Computed values

Calculations on Ta₅Ge₃ (I4/mcm, No. 140) (under biaxial strain of -0.75% in the (001) plane) with PBE yield a density of states within about 0.4 eV of the Fermi level of 0.385 states/eV per atom, an energy relative to the unstrained cell of 2.191 meV/atom and a mean in-plane stress, positive in tension of -2.829 GPa.

Calculations on Hf₂WVO₈ (Cmmm, No. 65) (under biaxial strain of +1% in the (100) plane) with r2SCAN yield a density of states within about 0.4 eV of the Fermi level of 0.309 states/eV per atom, a spin polarisation near the Fermi level of 70.76 %, a largest spin moment on one atom of 1.957 μB, an energy relative to the unstrained cell of 3.709 meV/atom and a mean in-plane stress, positive in tension of 4.919 GPa.